- AlRu (Pm-3m, #221), unsupported 2.95-nm-thick nanosheet with (110) faces, made, 14 atomic layers, with 7.9 N atoms/nm² adsorbed in an ordered layer on the top face: RPBE on rescaled r2SCAN geometries (remark: not checked against measurements) adsorption energy per N atom relative to ½ N2 (negative = bound, no ZPE) 0.17 eV
- Ru (P63/mmc), free-standing 1.07 nm thick (0001) film, 5 atomic layers, with 7.9 N atoms/nm² adsorbed in an ordered layer on the top face: r2SCAN (remark: not checked against measurements) adsorption energy per N atom relative to ½ N2 (negative = bound, no ZPE) -0.73 eV